At the r²SCAN+rVV10 level, a top Hf atom (originally bonded to already come out onto the surface, 6.3 Å from its site, and has 6 F) carrying 2 acac (the surface has 2 F fewer) on fluorinated monoclinic HfO2(-111), with 18.3 F per nm² (in a rebuilt form of the surface, 1.31 nm² cell) (remark: the surface has many rebuilt forms, and lower ones may exist; the surface is metastable, as it has a lower form) shows a QTAIM charge of the Hf atom of 2.81 e, a total ligand charge from Bader analysis of -1.10 e, an outward displacement of the Hf atom of -0.24 Å, a smallest bond length linking the hafnium atom to the surface of 2.13 Å and a number of bonds still linking the Hf atom to the surface of 3.
At the r²SCAN+rVV10 level, a top Hf atom (originally bonded to 4 O and 3 Cl) carrying 1 NMe3 on Cl-terminated m-HfO2(-111) (9.2 Cl nm⁻²) (lateral cell area of 1.31 nm²) (remark: includes the strain of a crowded layer) shows a QTAIM charge of the Hf atom of 2.50 e, a total ligand charge from Bader analysis of 0.11 e, an outward displacement of the Hf atom of 3.76 Å, a smallest bond length linking the hafnium atom to the surface of 2.48 Å and a number of bonds still linking the Hf atom to the surface of 3.